First-principles data

compound & space group & system & method & remark & result \\
\hline
InScN2 & P3m1, no. 156 & - & DFT-PBE & doubtful & directional harmonic mean hole mass ⟨1/mh*⟩⁻¹ 0.583 m₀ \\
HfRhGe & P-62m, no. 189 & biaxial ε∥ = -3%, (10-10) plane & DFT (r2SCAN) & - & electronic density of states near the Fermi level (within about 0.2 eV) 0.617 states/eV per atom; strain energy 28.87 meV/atom; mean in-plane stress σ∥ (positive = tensile) -9.676 GPa \\
BiSbTe3 & - & sheet, +1.5% biaxial strain in its plane & DFT-PBE & - & electron affinity χ 4.52 eV \\
YInN2 & P3m1, no. 156 & - & revTPSS & - & mean atomic volume 13.7 Å3/atom \\